Calculated properties

tetragonal Ca1 Co1 Fe1 Ge1 Si1 in P4mm was studied in DFT (r2SCAN), where its volume equals 16 Å^3/atom.
NiAs-type NbS in P63/mmc was studied in hybrid DFT (HSE06), where its electronic DOS in a window of about ±0.2 eV centered on the Fermi energy equals 0.531 states/eV per atom and its mean magnitude of the group velocity on the Fermi surface equals 6.712 10⁵ m/s.